Simulation summary

When the band of the O-H stretch of OH bonded to Ru and Si (one mode per cell) at the reacting site after the step O-H* + Ru(EtCp)(dmpd) → O-Ru(EtCp)* + Hdmpd (dmpd = 2,4-dimethylpentadienyl) on α-cristobalite SiO2(101) with 4.9 single silanols per nm² (1.6 nm² cell) is calculated with DFT (PBEsol) (remark: the product may have lower forms), the average length of the stretching bonds is 0.973 angstrom. We ran r2SCAN+rVV10 on the band of the antisymmetric C-H stretch of CH3 bonded to Al (4 modes per cell) at the reacting site after the step Si-H* + AlMe3 → Si-AlMe2* + CH4 on H-passivated Si(100)-2×1 surface made up of H–Si–Si–H dimers (1.2 nm² cell) (remark: the product may have lower forms) and found that its average length of the stretching bonds is 1.096 angstrom and its longitudinal Cartesian force constant between the bonded atoms is 29.8 eV/Å².